First-principles data

Within LDA on r2SCAN+rVV10 geometries, an orthorhombic (Pca2_1) Hf0.5Zr0.5O2(001) ferroelectric capacitor with W(110) electrodes at zero bias (8 cation planes thick, ordered alloy, bcc W strained to fit the film, abrupt single-domain model, polarization counted from cubic fluorite, with Nb in place of all the outermost cations and 1/2 O added for each outermost cation at its top interface, at the bottom electrode) (remark: the same calculation in r2SCAN+rVV10 missed its lab check; includes any change in the interface's bonding) is found to have a change in the electron barrier on polarization switching (pointing away from the electrode minus toward it) of -0.45 eV.
a shorted capacitor of wurtzite Al0.67Sc0.33N (0001) between Mo(110) electrodes (8 cation planes thick, ordered alloy with zigzag chains of the rarer cation, bcc Mo strained to fit the film, single domain, with Si in place of all the outermost cations at its top interface, at the bottom electrode) was studied in PBEsol on r2SCAN+rVV10 geometries (remark: the same calculation in r2SCAN+rVV10 missed its lab check; an interface reacted; includes any change in the interface's bonding), where its change in the electron barrier on polarization switching (pointing away from the electrode minus toward it) equals -0.29 eV.